third intermediate in the aqueous oxidation of the Ga-N bond of GaCl2(H2O)-NH2 (a cluster model of GaN) by Br2, 3 further explicit waters, etchant at 1 mol/L, multistep oxidation; at this point: with the bond whole and a new group other than water on the metal after the oxidant has split by B3LYP-D4/C-PCM -> length of the Ga–N bond to the leaving group 1.999 Å, Ga–Br bond distance (new bond) 2.343 Å, angle between the newly formed bond and the leaving-group bond 107 °